{"formula": "Mg2CdPb", "sg": "Pmm2", "xc": "TPSS", "remark": "doubtful: the k-mesh, or the interpolation on it, may be too coarse", "density of states within about 0.2 eV of the Fermi level [states/eV per atom]": 0.354, "mean Fermi velocity [10⁵ m/s]": 9.733}
{"formula": "NbMoN₂", "sg": "P3̄m1, #164", "case": "(112̄0) biaxial strain, ε = +2%", "xc": "DFT (PBE)", "density of states within about 0.2 eV of the Fermi level [states/eV per atom]": 0.439, "energy relative to the unstrained cell [meV/atom]": 17.02, "mean in-plane stress, positive in tension [GPa]": 12.29}